First-principles data

## AgAl2CuO4 [#187], -2.4% biaxial strain in the (0001) plane
GGA-PBEsol results
volume: 10.0 Å³/atom

## GaMnRh2 [#225], -0.75% uniaxial strain along [001]
BEEF-vdW results
density of states within about 0.2 eV of the Fermi level: 0.693 states/eV per atom
mean Fermi velocity: 2.336 10⁵ m/s
spin polarisation near the Fermi level: 74.65 %
largest spin moment on one atom: 3.552 μB
energy relative to the unstrained cell: 0.420 meV/atom
uniaxial stress, positive in tension: -1.229 GPa